Computed values

[LDA+SOC] MoSe3Ta2Te3 [P3m1]: computed E_gap = 0.00 eV
[r2SCAN] Cu3Ni3Sn2 intermetallic [Pm], (010)-plane biaxial strain: -1.2%: computed E_gap = 0.00 eV
[r2SCAN] cubic bismuth stannate, -1% strain applied along the [110] axis: median ħω of optical transitions = 6.595 eV, strain-induced change in total energy = 0.948 meV atom⁻¹, applied uniaxial stress (σ > 0 for tension) = -2.107 GPa
[HSE06] PbBPO5 (lead borophosphate) [P3121], at 6 GPa: computed E_gap = 6.21 eV
[PBEsol] AlGaTeSSe [Pc]: me* = 0.62 m_e
[HSE06] Ca3Mg3In2Ga intermetallic [P-62m]: cell volume per atom = 26.7 Å3/atom
[LDA] scheelite-type INaO4 [I41/a], under biaxial strain of +1% in the (001) plane, other dimensions fixed: strain-induced change in total energy = 0.904 meV atom⁻¹, average in-plane stress (tensile positive) = 1.069 GPa
[SevenNet-0+D3(BJ) (machine-learned potential)] ordered Cd0.375Zn0.625S0.75Te0.25 [P3m1], (0001)-plane biaxial strain: +1.6%: strain-induced change in total energy = 3.568 meV atom⁻¹, average in-plane stress (tensile positive) = 1.477 GPa
[v2-sregTM] Lu3Pb7 intermetallic [Cmmm] (remark: doubtful): mean density of states in a window of roughly ±0.2 eV centred on EF = 0.471 states/eV per atom
[TASK] InAlB2N4 [P3m1]: mh* (harmonic average over directions) = 0.671 m_e, median ħω of optical transitions = 9.703 eV
[PBEsol] Zr5Ru4Co intermetallic [P4/mmm], at 6 GPa (remark: doubtful): mean density of states in a window of roughly ±0.2 eV centred on EF = 0.453 states/eV per atom
[MN15-L] ordered Hf0.8Ti0.2Se1.6Te0.4 [P3m1]: mean density of states in a window of roughly ±0.4 eV centred on EF = 0.240 states/eV per atom
[r2SCAN] RaCr2Bi2 intermetallic [I4/mmm], under biaxial strain of +2% in the (110) plane, other dimensions fixed: mean density of states in a window of roughly ±0.2 eV centred on EF = 0.503 states/eV per atom, maximum local spin moment = 4.002 μB, strain-induced change in total energy = 6.005 meV atom⁻¹, average in-plane stress (tensile positive) = 1.563 GPa
[r2SCAN] cesium lithium aluminum hydride Cs2LiAlH6 [Fm-3m]: onset of the high-absorption region (α ≥ 10/μm) = 4.654 eV, optical reflectivity at a wavelength of 589 nm = 11.02 %, optical constant n at 589 nm = 1.994, imaginary refractive index (589 nm) = 0.000, optical constant n at 193 nm = 1.743, imaginary refractive index (193 nm) = 1.708
[r2SCAN] ruthenium iridium nickel silicide RuIrNi4Si6 [Pmm2]: heat of formation = -0.47 eV atom⁻¹
[DD-RSH-CAM+SOC] Sb2Se2Te [R-3m], +1% strain applied along the [11-20] axis: computed E_gap = 0.51 eV
[LDA] ZrRh [Pm-3m]: bulk modulus K = 192 GPa
[r2SCAN] CrAl3 intermetallic [I4/mmm], +1% strain applied along the [001] axis (remark: not the ground state): mean density of states in a window of roughly ±0.2 eV centred on EF = 0.313 states/eV per atom, spin polarisation of the electronic states near the Fermi level = -14.55 %, maximum local spin moment = 2.842 μB
[TM] purple plague (AuAl2) [Fm-3m], uniaxial strain ∥ [110]: +2%, transverse dimensions constant: mean density of states in a window of roughly ±0.2 eV centred on EF = 0.306 states/eV per atom, average band velocity magnitude at EF = 10.74 10⁵ m/s, strain-induced change in total energy = 3.424 meV atom⁻¹, applied uniaxial stress (σ > 0 for tension) = 3.163 GPa
[PBEsol] potassium bismuth niobium oxide KBi2NbO6 [R3]: heat of formation = -1.90 eV atom⁻¹
[PBEsol+DMFT] MnSe2 [R-3m], on the lattice of MnS2: largest persistent d-electron local moment in the paramagnet = 2.570 μB, instantaneous d-shell moment (maximum over sites) = 2.944 μB
[WC] Ti4Mn [I4/m]: mean density of states in a window of roughly ±0.2 eV centred on EF = 1.223 states/eV per atom
[PBEsol] CsIO2 [C2/c]: mh* (harmonic average over directions) = 1.661 m_e, median ħω of optical transitions = 6.715 eV
[HSE06] Ta2SnO6 [C2/c], at 20 GPa: computed smallest valence-to-conduction band gap at the same k-point = 2.295 eV, mh* (harmonic average over directions) = 0.614 m_e